crystal  space group  theory  remark  ΔH_mix relative to AlInO₃ (R3c) and GaInO₃ (R3c) [meV/atom]
AlGaIn2O6  R3  LAK  doubtful: it includes the strain energy of another functional's geometry  3.926